compound  system  theory  remark  reaction energy (each species adsorbed separately) [eV]
elementary step CH3CH2CH3* + * → CH3CHCH3* + H* on W(110)  -  rev-vdW-DF2  not checked against measurements  -0.45
the reaction HfH(NH)Cl* → HfH(NH)* + Cl* on Hf/N-terminated HfN(100)  -  rev-vdW-DF2  this method puts whole depositions too far uphill  0.56
transfer of one hydrogen atom from AlH(CH3)2* to the surface, leaving Al(CH3)2*, on IrAl(110) (Al/Ir-terminated, 2.9 preadsorbed CH2CHCH2/nm²)  A = 1.02 nm²  rev-vdW-DF2  this method puts whole depositions too far uphill  -0.07
reaction Ta((CH3)3CN)(N(CH3)2)3* → Ta(N(CH3)2)3* + (CH3)3CN* on N-terminated ε-TaN(10-11)  -  RPBE//rev-vdW-DF2  this method puts whole depositions too far uphill  -1.30